Relaxed structures from a DFT study of In on Ga's site at the Ga core of the Lomer edge dislocation in GaP (F-43m)

They can include metastable forms and reference structures, such as a clean host or a free molecule. Learned potentials proposed many of the starting structures, and made any amorphous part.

The defect in the dipole's cell (Ga279InP280), relaxed in r2SCAN:
560
Lattice="19.1433 -19.3605 -1.9294 19.1434 19.3605 1.9258 0 0 15.4207" pbc="T T T"
Ga 19.17 -17.3 -0.002
P 17.366 -15.867 -0.002
P 21.183 -15.917 -0.002
Ga 19.653 -11.766 0.001
Ga 23.493 -11.802 -0.001
Ga 15.907 -11.668 -0.001
Ga 12.147 -11.507 -0.002
P 25.492 -10.454 -0.002
P 21.592 -10.386 -0.002
P 10.208 -10.256 -0.002
P 14.076 -10.259 -0.002
P 17.818 -10.333 0
Ga 8.303 -6.43 0.007
Ga 12.117 -6.411 -0.002
Ga 15.873 -6.311 0
Ga 19.591 -6.22 -0.002
Ga 23.449 -6.207 -0.003
Ga 27.378 -6.125 -0.003
Ga 31.322 -6.126 -0.003
P 10.203 -5.158 -0.002
P 6.469 -5.046 0.014
P 13.957 -5.027 0.002
P 17.657 -4.84 -0.002
P 21.468 -4.827 -0.002
P 25.354 -4.77 -0.003
P 33.346 -4.771 -0.003
P 29.35 -4.656 -0.003
Ga 8.996 -1.185 -0.002
Ga 11.418 -1.189 0
Ga 5.321 -0.796 0.031
Ga 15.09 -0.791 -0.001
Ga 1.468 -0.716 0
Ga 18.945 -0.715 -0.002
Ga 22.83 -0.67 -0.002
Ga 35.872 -0.67 -0.004
Ga 26.781 -0.576 -0.003
Ga 31.921 -0.576 -0.003
P 18.789 -18.647 1.926
Ga 21.396 -14.551 1.925
Ga 17.584 -14.506 1.926
P 23.406 -13.199 1.925
P 19.543 -13.137 1.925
P 15.836 -12.994 1.926
Ga 10.212 -8.971 1.929
Ga 14.067 -8.966 1.926
Ga 17.822 -8.993 1.927
Ga 21.597 -8.995 1.925
Ga 25.484 -9.022 1.925
Ga 29.35 -9.031 1.925
P 8.278 -7.717 1.933
P 12.14 -7.703 1.926
P 15.946 -7.624 1.928
P 19.689 -7.589 1.926
P 23.53 -7.611 1.925
P 27.417 -7.561 1.925
Ga 10.205 -3.88 1.926
Ga 6.579 -3.719 1.929
Ga 13.836 -3.715 1.927
Ga 17.463 -3.483 1.926
Ga 21.284 -3.452 1.925
Ga 25.222 -3.372 1.925
Ga 33.48 -3.373 1.925
Ga 29.351 -3.224 1.925
P 8.449 -2.425 1.925
P 11.962 -2.428 1.927
P 4.917 -2.135 1.946
P 15.495 -2.128 1.926
P 19.283 -2.065 1.926
P 23.143 -2.033 1.925
P 35.558 -2.033 1.924
P 27.152 -1.928 1.925
P 31.55 -1.928 1.925
Ga 7.858 1.834 1.927
Ga 12.554 1.834 1.927
Ga 3.884 2.015 1.927
Ga 16.529 2.012 1.926
Ga 20.388 2.058 1.925
Ga 24.174 2.117 1.925
Ga 34.529 2.118 1.924
Ga 27.701 2.574 1.925
Ga 31.001 2.574 1.925
P 10.208 2.99 1.927
P 5.989 3.333 1.927
P 14.425 3.33 1.926
P 18.374 3.439 1.926
P 22.193 3.49 1.925
P 25.758 3.769 1.925
P 32.945 3.769 1.924
P 29.351 4.12 1.924
Ga 8.268 7.419 1.928
Ga 12.15 7.422 1.93
Ga 16.065 7.553 1.927
Ga 19.902 7.586 1.926
Ga 23.65 7.689 1.925
Ga 27.413 7.853 1.925
P 10.208 8.885 1.927
P 14.068 8.907 1.928
P 17.964 8.969 1.926
P 21.737 9.022 1.925
P 25.481 9.098 1.925
Ga 23.686 13.044 1.928
Ga 19.955 13.125 1.933
Ga 16.107 13.151 1.927
P 18.087 14.53 1.927
P 21.887 14.499 1.941
Ga 19.17 -17.3 3.853
P 17.366 -15.867 3.853
P 21.183 -15.917 3.852
Ga 19.654 -11.767 3.85
Ga 23.493 -11.802 3.852
Ga 15.908 -11.668 3.853
Ga 12.15 -11.512 3.854
P 25.492 -10.454 3.852
P 21.592 -10.386 3.852
P 10.212 -10.263 3.854
P 14.077 -10.259 3.854
P 17.819 -10.334 3.852
Ga 8.297 -6.419 3.854
Ga 12.118 -6.413 3.854
Ga 15.87 -6.308 3.854
Ga 19.591 -6.22 3.853
Ga 23.449 -6.207 3.853
Ga 27.378 -6.125 3.853
Ga 31.323 -6.126 3.852
P 10.205 -5.159 3.854
P 6.462 -5.029 3.854
P 13.954 -5.023 3.854
P 17.656 -4.839 3.853
P 21.468 -4.827 3.853
P 25.354 -4.77 3.853
P 33.347 -4.771 3.852
P 29.351 -4.655 3.852
Ga 8.995 -1.187 3.854
Ga 11.417 -1.189 3.855
Ga 5.325 -0.79 3.855
Ga 15.088 -0.789 3.853
Ga 1.47 -0.714 3.855
Ga 18.944 -0.715 3.853
Ga 22.83 -0.67 3.853
Ga 35.873 -0.67 3.852
Ga 26.781 -0.575 3.853
Ga 31.921 -0.575 3.852
P 7.426 0.518 3.854
P 12.987 0.516 3.854
P 3.52 0.668 3.855
P 16.894 0.666 3.853
P 20.769 0.712 3.853
P 24.656 0.784 3.853
P 34.047 0.785 3.852
P 28.231 1.294 3.852
P 30.471 1.293 3.852
Ga 10.209 4.455 3.854
Ga 6.151 4.717 3.854
Ga 14.263 4.714 3.853
Ga 18.161 4.806 3.853
Ga 21.975 4.85 3.853
Ga 25.659 5.091 3.852
Ga 33.044 5.091 3.851
Ga 29.352 5.366 3.852
P 8.247 5.972 3.854
P 12.168 5.973 3.854
P 16.151 6.156 3.853
P 20.015 6.218 3.853
P 23.722 6.363 3.852
P 27.418 6.57 3.852
P 31.285 6.57 3.851
Ga 14.075 10.338 3.854
Ga 17.956 10.355 3.856
Ga 21.734 10.359 3.854
Ga 25.49 10.388 3.854
P 16.028 11.747 3.854
P 23.611 11.729 3.855
P 12.141 11.798 3.854
P 19.863 11.759 3.858
Ga 18.273 15.907 3.853
Ga 22.089 15.872 3.857
P 20.273 17.295 3.854
P 18.788 -18.647 5.781
Ga 17.583 -14.506 5.78
Ga 21.391 -14.54 5.774
P 23.405 -13.197 5.779
P 19.538 -13.131 5.777
P 15.835 -12.993 5.781
Ga 10.213 -8.971 5.779
Ga 14.067 -8.966 5.781
Ga 17.823 -8.996 5.781
Ga 21.598 -8.997 5.78
Ga 25.484 -9.024 5.78
Ga 29.351 -9.032 5.779
P 8.278 -7.717 5.776
P 12.14 -7.703 5.782
P 15.947 -7.626 5.78
P 19.689 -7.59 5.781
P 23.53 -7.612 5.78
P 27.417 -7.562 5.78
Ga 10.205 -3.879 5.782
Ga 6.579 -3.719 5.78
Ga 13.836 -3.715 5.781
Ga 17.463 -3.482 5.781
Ga 21.284 -3.452 5.781
Ga 25.222 -3.372 5.78
Ga 33.48 -3.373 5.78
Ga 29.351 -3.224 5.78
P 8.449 -2.425 5.783
P 11.962 -2.428 5.782
P 4.917 -2.135 5.764
P 15.495 -2.128 5.781
P 19.283 -2.065 5.781
P 23.143 -2.033 5.781
P 35.558 -2.033 5.779
P 27.152 -1.928 5.78
P 31.55 -1.928 5.78
Ga 7.858 1.834 5.782
Ga 12.554 1.834 5.781
Ga 3.884 2.016 5.783
Ga 16.529 2.012 5.781
Ga 20.388 2.058 5.781
Ga 24.174 2.118 5.781
Ga 34.528 2.119 5.779
Ga 27.701 2.574 5.78
Ga 31.001 2.574 5.78
P 10.208 2.99 5.781
P 5.989 3.333 5.782
P 14.425 3.33 5.781
P 18.374 3.439 5.781
P 22.193 3.49 5.781
P 25.758 3.77 5.78
P 32.944 3.77 5.78
P 29.351 4.12 5.78
Ga 8.268 7.419 5.781
Ga 12.149 7.422 5.778
Ga 16.063 7.551 5.781
Ga 19.901 7.584 5.781
Ga 23.649 7.686 5.78
Ga 27.413 7.85 5.78
P 10.207 8.885 5.781
P 14.068 8.906 5.78
P 17.962 8.964 5.781
P 21.737 9.018 5.78
P 25.481 9.094 5.78
Ga 23.687 13.047 5.78
Ga 19.962 13.133 5.781
Ga 16.109 13.151 5.782
P 18.089 14.532 5.781
P 21.898 14.513 5.781
Ga 19.169 -17.3 7.708
P 17.364 -15.867 7.708
P 21.177 -15.903 7.697
Ga 19.655 -11.769 7.708
Ga 23.493 -11.804 7.708
Ga 15.908 -11.669 7.709
Ga 12.147 -11.507 7.71
P 25.492 -10.455 7.708
P 21.593 -10.387 7.708
P 10.208 -10.256 7.71
P 14.076 -10.259 7.709
P 17.819 -10.335 7.709
Ga 8.303 -6.43 7.701
Ga 12.117 -6.411 7.71
Ga 15.873 -6.312 7.707
Ga 19.592 -6.221 7.708
Ga 23.449 -6.208 7.708
Ga 27.378 -6.126 7.707
Ga 31.322 -6.126 7.707
P 10.204 -5.159 7.71
P 6.469 -5.046 7.695
P 13.957 -5.027 7.706
P 17.657 -4.84 7.708
P 21.468 -4.827 7.708
P 25.354 -4.77 7.708
P 33.345 -4.772 7.707
P 29.35 -4.656 7.707
Ga 8.996 -1.185 7.71
Ga 11.418 -1.189 7.71
Ga 5.321 -0.796 7.678
Ga 15.09 -0.791 7.708
Ga 1.468 -0.715 7.71
Ga 18.945 -0.715 7.708
Ga 22.83 -0.67 7.708
Ga 35.872 -0.67 7.707
Ga 26.781 -0.575 7.708
Ga 31.921 -0.575 7.707
P 7.429 0.522 7.712
P 12.989 0.515 7.707
P 3.52 0.666 7.71
P 16.895 0.666 7.708
P 20.77 0.712 7.708
P 24.656 0.784 7.708
P 34.046 0.785 7.707
P 28.231 1.294 7.708
P 30.471 1.294 7.708
Ga 10.219 4.47 7.699
Ga 6.15 4.718 7.71
Ga 14.265 4.714 7.708
Ga 18.162 4.806 7.709
Ga 21.975 4.85 7.709
Ga 25.659 5.091 7.708
Ga 33.043 5.091 7.708
Ga 29.352 5.366 7.708
P 8.248 5.974 7.708
P 12.174 5.98 7.705
P 16.153 6.157 7.709
P 20.015 6.218 7.709
P 23.722 6.363 7.709
P 27.418 6.57 7.709
P 31.285 6.57 7.709
Ga 14.074 10.336 7.708
Ga 17.956 10.355 7.707
Ga 21.734 10.359 7.707
Ga 25.49 10.388 7.707
P 16.027 11.746 7.709
P 23.611 11.729 7.706
P 12.141 11.798 7.709
P 19.862 11.759 7.704
Ga 18.273 15.907 7.709
Ga 22.089 15.872 7.705
P 20.273 17.295 7.708
P 4.892 -2.2 9.536
P 18.772 -18.647 9.636
Ga 21.396 -14.55 9.636
Ga 17.584 -14.506 9.636
P 23.408 -13.201 9.635
P 19.543 -13.137 9.636
P 15.836 -12.994 9.637
Ga 10.208 -8.965 9.638
Ga 14.066 -8.965 9.637
Ga 17.822 -8.996 9.636
Ga 21.597 -8.997 9.635
Ga 25.484 -9.024 9.635
Ga 29.351 -9.032 9.635
P 8.273 -7.707 9.638
P 12.14 -7.702 9.637
P 15.946 -7.625 9.636
P 19.689 -7.59 9.636
P 23.53 -7.612 9.635
P 27.417 -7.563 9.635
Ga 10.198 -3.875 9.637
Ga 6.583 -3.738 9.617
Ga 13.843 -3.722 9.633
Ga 17.464 -3.483 9.636
Ga 21.284 -3.452 9.636
Ga 25.222 -3.372 9.635
Ga 33.477 -3.373 9.635
Ga 29.35 -3.224 9.635
P 8.441 -2.416 9.641
P 11.968 -2.438 9.629
P 15.496 -2.128 9.636
P 19.284 -2.065 9.636
P 23.143 -2.033 9.636
P 35.553 -2.034 9.634
P 27.151 -1.928 9.635
P 31.548 -1.928 9.635
Ga 12.564 1.833 9.634
Ga 7.912 1.882 9.608
Ga 3.874 2.028 9.63
Ga 16.531 2.012 9.636
Ga 20.389 2.058 9.636
Ga 24.174 2.117 9.636
Ga 34.527 2.119 9.635
Ga 27.7 2.574 9.635
Ga 31.001 2.574 9.636
P 10.23 3.013 9.623
P 5.996 3.332 9.636
P 14.429 3.332 9.636
P 18.375 3.439 9.636
P 22.193 3.49 9.636
P 25.757 3.77 9.636
P 32.944 3.77 9.635
P 29.351 4.12 9.635
Ga 8.27 7.418 9.636
Ga 12.149 7.421 9.636
Ga 16.065 7.553 9.636
Ga 19.902 7.586 9.636
Ga 23.65 7.689 9.636
Ga 27.413 7.853 9.636
P 10.208 8.885 9.636
P 14.068 8.906 9.636
P 17.964 8.968 9.636
P 21.738 9.022 9.636
P 25.481 9.098 9.636
Ga 23.686 13.044 9.633
Ga 19.955 13.124 9.629
Ga 16.107 13.15 9.636
P 18.087 14.53 9.636
P 21.887 14.499 9.621
Ga 22.065 15.849 11.543
Ga 19.169 -17.3 11.564
P 17.364 -15.867 11.564
P 21.177 -15.903 11.574
Ga 19.655 -11.769 11.564
Ga 23.493 -11.804 11.563
Ga 15.907 -11.669 11.564
Ga 12.147 -11.507 11.564
P 25.492 -10.455 11.563
P 21.593 -10.387 11.563
P 10.208 -10.257 11.564
P 14.077 -10.259 11.564
P 17.819 -10.335 11.564
Ga 8.292 -6.413 11.565
Ga 12.116 -6.41 11.564
Ga 15.871 -6.31 11.564
Ga 19.591 -6.221 11.563
Ga 23.449 -6.208 11.563
Ga 27.378 -6.126 11.563
Ga 31.322 -6.126 11.563
P 10.202 -5.156 11.565
P 6.457 -5.021 11.565
P 13.955 -5.024 11.564
P 17.656 -4.84 11.564
P 21.468 -4.827 11.563
P 25.354 -4.77 11.563
P 33.346 -4.771 11.563
P 29.35 -4.656 11.563
Ga 9.043 -1.187 11.564
Ga 11.453 -1.211 11.565
In 5.422 -0.78 11.565
Ga 15.093 -0.79 11.564
Ga 1.449 -0.716 11.565
Ga 18.946 -0.715 11.564
Ga 22.83 -0.67 11.563
Ga 35.863 -0.669 11.562
Ga 26.781 -0.576 11.563
Ga 31.917 -0.576 11.562
P 12.994 0.518 11.564
P 7.593 0.617 11.565
P 3.434 0.728 11.566
P 16.897 0.666 11.564
P 20.771 0.712 11.564
P 24.656 0.784 11.564
P 34.039 0.786 11.562
P 28.229 1.294 11.563
P 30.469 1.293 11.563
Ga 10.215 4.465 11.564
Ga 6.154 4.715 11.565
Ga 14.266 4.715 11.564
Ga 18.163 4.806 11.564
Ga 21.975 4.851 11.564
Ga 25.659 5.092 11.563
Ga 33.043 5.092 11.563
Ga 29.351 5.367 11.563
P 8.249 5.974 11.565
P 12.173 5.977 11.564
P 16.153 6.158 11.564
P 20.016 6.219 11.564
P 23.722 6.364 11.563
P 27.418 6.571 11.563
P 31.285 6.571 11.563
Ga 14.074 10.336 11.564
Ga 17.958 10.358 11.564
Ga 21.734 10.362 11.563
Ga 25.49 10.392 11.563
P 16.028 11.747 11.564
P 23.61 11.734 11.564
P 12.141 11.798 11.564
P 19.865 11.765 11.563
Ga 18.268 15.906 11.564
P 20.266 17.292 11.562
P 18.788 -18.647 13.491
Ga 17.582 -14.506 13.492
Ga 21.391 -14.54 13.497
P 23.405 -13.197 13.492
P 19.538 -13.131 13.495
P 15.835 -12.993 13.492
Ga 10.208 -8.965 13.491
Ga 14.066 -8.965 13.491
Ga 17.822 -8.996 13.491
Ga 21.597 -8.997 13.491
Ga 25.484 -9.024 13.49
Ga 29.351 -9.032 13.491
P 8.273 -7.707 13.492
P 12.14 -7.702 13.491
P 15.946 -7.625 13.492
P 19.689 -7.59 13.491
P 23.53 -7.612 13.49
P 27.417 -7.562 13.49
Ga 10.198 -3.875 13.492
Ga 6.583 -3.738 13.513
Ga 13.842 -3.722 13.496
Ga 17.464 -3.483 13.491
Ga 21.284 -3.452 13.491
Ga 25.222 -3.372 13.49
Ga 33.477 -3.373 13.49
Ga 29.35 -3.224 13.49
P 8.441 -2.416 13.487
P 11.968 -2.438 13.501
P 15.496 -2.128 13.492
P 19.284 -2.065 13.491
P 23.143 -2.033 13.491
P 35.553 -2.034 13.49
P 27.151 -1.928 13.49
P 31.548 -1.928 13.49
Ga 12.564 1.833 13.495
Ga 7.912 1.882 13.522
Ga 3.873 2.028 13.501
Ga 16.532 2.012 13.492
Ga 20.389 2.058 13.491
Ga 24.174 2.118 13.491
Ga 34.527 2.119 13.489
Ga 27.7 2.575 13.491
Ga 31.001 2.574 13.49
P 10.23 3.013 13.505
P 5.996 3.332 13.494
P 14.429 3.332 13.492
P 18.375 3.44 13.492
P 22.193 3.491 13.491
P 25.757 3.77 13.491
P 32.944 3.77 13.49
P 29.351 4.12 13.49
Ga 8.27 7.418 13.493
Ga 12.149 7.421 13.493
Ga 16.065 7.554 13.492
Ga 19.902 7.587 13.491
Ga 23.65 7.689 13.491
Ga 27.412 7.853 13.491
P 10.208 8.885 13.492
P 14.068 8.906 13.492
P 17.964 8.969 13.492
P 21.737 9.022 13.491
P 25.48 9.098 13.491
Ga 19.962 13.133 13.492
Ga 23.685 13.05 13.491
Ga 16.107 13.151 13.492
P 18.087 14.531 13.492
P 21.894 14.514 13.491
P 4.892 -2.2 13.594
P 7.429 0.522 15.418
P 12.989 0.515 15.421
P 3.52 0.666 15.421
P 16.895 0.666 15.419
P 20.77 0.712 15.419
P 24.656 0.784 15.419
P 34.046 0.785 15.417
P 28.23 1.294 15.418
P 30.471 1.293 15.418
Ga 10.219 4.47 15.43
Ga 6.15 4.718 15.42
Ga 14.265 4.715 15.421
Ga 18.162 4.806 15.419
Ga 21.975 4.851 15.419
Ga 25.659 5.092 15.418
Ga 33.043 5.092 15.418
Ga 29.351 5.367 15.418
P 8.248 5.974 15.422
P 12.175 5.98 15.424
P 16.153 6.158 15.42
P 20.016 6.219 15.419
P 23.722 6.364 15.418
P 27.418 6.571 15.418
P 31.284 6.571 15.417
Ga 14.074 10.337 15.42
Ga 17.958 10.358 15.419
Ga 21.734 10.362 15.419
Ga 25.49 10.392 15.418
P 16.028 11.747 15.42
P 23.61 11.734 15.418
P 12.141 11.798 15.42
P 19.865 11.765 15.42
Ga 22.065 15.849 15.439
Ga 18.268 15.906 15.419
P 20.266 17.292 15.421
